LiAlSiO₄ (space group Pc, No. 7) | DD-r2SCANH | theoretical band gap: 9.64 eV
LuBiF₆ (space group P312, No. 149) | HSE06 hybrid DFT | theoretical band gap: 6.69 eV
KMgAs (space group P4/nmm, No. 129) | r2SCAN meta-GGA | theoretical band gap: 1.80 eV
RhVO₄ (rhodium orthovanadate) (space group I4₁md, No. 109) | HSE06 hybrid DFT | theoretical band gap: 1.31 eV
NaLiThN₂ (space group P3̄m1, No. 164) | DD-r2SCANH with spin-orbit coupling | theoretical band gap: 3.52 eV
TlBiI₄ (space group P2/c, No. 13) | HSE06 hybrid DFT | theoretical band gap: 2.55 eV
Gd2BiO2 (space group I4/mmm) | r2SCAN meta-GGA | theoretical band gap: 0.00 eV
CsNa2Pb2F7 (space group I4/mmm) | HSE06 hybrid DFT | theoretical band gap: 4.33 eV
Cs₅CuAs₂ (space group R3̄m, No. 166) | DD-r2SCANH with spin-orbit coupling | theoretical band gap: 1.79 eV
ReRuSiP (space group P2₁, No. 4) | r2SCAN meta-GGA | theoretical band gap: 0.06 eV
Lu₂Bi₂Hf₃S₁₂ (space group P1, No. 1) | HSE06 hybrid DFT | theoretical band gap: 2.24 eV
NaBeTiCl7 (space group C2/m) | r2SCAN+U | theoretical band gap: 2.62 eV
Cs2MgPdF6 (space group I4/mmm) | HSE06 hybrid DFT | theoretical band gap: 3.87 eV
Ni₃CuAs₂Se₂ (space group P3̄m1, No. 164) | r2SCAN meta-GGA | theoretical band gap: 0.00 eV
LiBaSb (space group P63/mmc) | GGA-PBE | theoretical band gap: 0.75 eV
MgMn₁₉O₂₀ (space group C2/m, No. 12) | r2SCAN+U | theoretical band gap: 1.61 eV
K6BiH2I (space group Fm-3m) | HSE06 hybrid DFT | theoretical band gap: 1.99 eV
Lu₂YHfN₄ (space group P4/mmm, No. 123) | r2SCAN meta-GGA | theoretical band gap: 0.00 eV
NaTlBr₂ (space group I4₁/amd, No. 141) | HSE06 hybrid DFT | theoretical band gap: 3.41 eV
BeGeF₄ (space group P1̄, No. 2) | r2SCAN+rVV10 | theoretical band gap: 5.43 eV
ordered ZnSe₀.₅S₀.₅ (space group P6₃mc, No. 186) | HSE06 hybrid DFT | theoretical band gap: 2.63 eV
KCu₂NbS₄ (space group Ama2, No. 40) | HSE06 hybrid DFT | theoretical band gap: 2.73 eV
MgAgAs (space group F-43m) | HSE06 hybrid DFT | theoretical band gap: 0.17 eV
TlGaCr2O8 (space group C2/m) | r2SCAN meta-GGA | theoretical band gap: 2.53 eV